First-principles data

Compound  Space group  Method  Remark  Formation energy from the elements [eV atom⁻¹]
intermetallic MgIr4  I4/m  DFT-r2SCAN  -  -0.1
CuMnNiGeO6  R3  DFT-PBEsol  not the ground state; doubtful  -1.3
Cs2SnBrI3  Immm  DFT-HSE06  -  -1.3
Ba2MgB2S6  C2/m  DFT (LDA)  doubtful: it includes the strain energy of another functional's geometry  -1.4
niobium molybdenum germanide Nb2MoGe6  C222  PET-OMat-S (machine-learned potential)  -  -0.3
intermetallic NbIr3  P63/mmc  DFT-PBEsol  -  -0.6
LiZrCu4  F-43m  DFT-PBEsol  -  -0.1
Ti5GeSb2  I4/mcm  DFT-r2SCAN  -  -0.7